Calculated properties

An As vacancy complexed with H at an interstitial site (V_As–Hᵢ) in gallium monoarsenide (GaAs) (charge +1, spin 1/2, about Cs symmetry, nucleus: As with 4 Ga at 2.44 to 2.46 Å, 2.46 Å from the atom with the most spin) was studied in HSE (remark: this charge is never the stable one), where its quadrupole coupling constant e²qQ/h of ⁷⁵As equals 16.5 MHz, its quadrupole asymmetry parameter equals 0.79, its atomic spin population (Voronoi partitioning) equals 0.072 electrons, its s contribution to the site's PAW-sphere spin magnetisation equals 0.006 electrons, its atomic p spin population ρp (PAW sphere) equals 0.030 electrons and its d contribution to the site's PAW-sphere spin magnetisation equals 0.002 electrons.